Formula & Symmetry & Functional & Heat of formation [eV atom⁻¹] \\
\hline
C₂Re₃W & P-3m1 & r2SCAN & -0.07 \\